DFT results

Calculations on a (001) slab of lanthanum orthotantalate [No. 88] (11.5 Å film) with HSE06 yield a theoretical electronic band gap of 5.82 eV.
With HSE06, we obtain for a (010) slab of Pb3S2Se [No. 11] (8.4 Å film) a theoretical electronic band gap of 1.97 eV.